Calculated properties

intermetallic Nb6MoSn (Pm-3, #200) by r2SCAN+SOC → N(E) within ~0.4 eV of EF 0.700 states/eV per atom
Zr7TaAu2C4As2 (Cm), close pair by HISS → N(E) within ~0.4 eV of EF 0.389 states/eV per atom
In2BSb3 (I-4m2, #119), substitutional selenium on the antimony site (next to 2 B), 1/15 substitution by HISS (remark: doubtful: a missing or small moment may come from starting with too little spin, or none) → N(E) within ~0.4 eV of EF 0.116 states/eV per atom
intermetallic Y4Rh3Au (P4/mmm, #123) by hybrid DFT (HSE06) → N(E) within ~0.4 eV of EF 0.438 states/eV per atom
intermetallic AgCu4Al3 (Pmma, #51), neutral interstitial boron, cell size N_atoms = 32 by DFT (PBEsol) → N(E) within ~0.4 eV of EF 0.227 states/eV per atom
NbMoSi (niobium molybdenum silicide) (P31m, #157), substitutional antimony on the silicon site (9-fold site), 1/9 substitution by hybrid DFT (HSE06) → N(E) within ~0.4 eV of EF 0.267 states/eV per atom
TaNb7C4 (Cm), close pair by DFT (PBEsol) → N(E) within ~0.4 eV of EF 0.460 states/eV per atom
Fe11Si5 (Pm-3m) by MS-B86bl → N(E) within ~0.4 eV of EF 0.609 states/eV per atom, electron spin polarization in an energy window around EF 61.97 %, highest spin magnetic moment among all atomic sites 2.750 μB
intermetallic YMnCo4 (F-43m, #216), neutral missing yttrium atom, cell size N_atoms = 24 by DFT (r2SCAN) → N(E) within ~0.4 eV of EF 0.763 states/eV per atom, electron spin polarization in an energy window around EF -67.07 %, highest spin magnetic moment among all atomic sites 3.986 μB
CuSO4 (P-42c), N substituting for O, 1 in 16 by vdW-DF (remark: doubtful: the cells may differ in a second way, such as a distortion that only some of them made, so their differences needn't come from the stated change) → N(E) within ~0.4 eV of EF 0.263 states/eV per atom, electron spin polarization in an energy window around EF -0.55 %
Sc3Ir2NiSn3 (P31m), neutral Sn-on-Ir antisite, 27-atom cell by LAK → N(E) within ~0.4 eV of EF 0.321 states/eV per atom
intermetallic Au2Ag (Cmcm, #63) by r2SCAN+D3(BJ)-ATM → N(E) within ~0.4 eV of EF 0.259 states/eV per atom